Computed values

crystal  space group  functional  result
CuMg2V2O8  P21/c  r²SCAN  electron density-of-states effective mass 3.6 m_e; electron effective density of states (Nc) at 300 K 1.7e+20 cm^-3; energy of the next same-spin conduction band above the lowest conduction band 0.02 eV; energy distance to the bottom of the conduction band of opposite spin 1.51 eV; m_h* 5.1 m_e; m_dh* 5.5 m_e
Zr4C2S  R-3m  r²SCAN  D(E_F) 0.37 per eV per atom
monoclinic Swarts reagent  C2/m  r2SCAN+rVV10  Sb 5s electron count per atom (filled states) 1.7; antimony 5s band centre (filled states only, valence band top at zero) -4.94 eV; Sb 5p electron count per atom (filled states) 1.1; antimony 5p band centre (filled states only, valence band top at zero) -3.62 eV; F 2p electron count per atom (filled states) 5.6; fluorine 2p band centre (filled states only, valence band top at zero) -3.29 eV
cubic Zr-Ru-Ga compound Zr6Ru7Ga16  Fm-3m  r²SCAN  V/N 16.1 A^3/atom